{"formula": "gaseous BMe3(PMe3)", "case": "name: trimethyl(trimethylphosphine)boron", "xc": "B2GP-PLYP-D3(BJ)//ωB97X-D3(BJ)", "remark": "not checked against measurements", "vertical ionisation energy (VIE) [eV]": 8.97, "IE_ad [eV]": 8.06}